Computed values

r2SCAN+U run on Sr₁₆ZnCr₇Sb₈O₄₈ (I4/m, tetragonal) finished: energy of formation = -2.6 eV per atom
r2SCAN run on Fe-Co compound Fe₄Co (I4/m, tetragonal) finished: energy of formation = -0.1 eV per atom
r2SCAN run on barium tantalum oxide (BaTa₆O₁₆) (Amm2, orthorhombic) finished: energy of formation = -3.2 eV per atom
r2SCAN+rVV10 run on LaTh4N5 (I4/m) finished: energy of formation = -1.8 eV per atom